Simulation summary

formula & symmetry & system & method & mean density of states in a window of roughly ±0.2 eV centred on EF [states/eV per atom] & energy relative to the unstrained structure [meV/atom] & stress along the uniaxial loading direction (positive for tension) [GPa] \\
\hline
In₅Sb₄As & R3m & -3% strain applied along the [0001] axis & DFT-PBEsol & 0.040 & 6.561 & -2.061 \\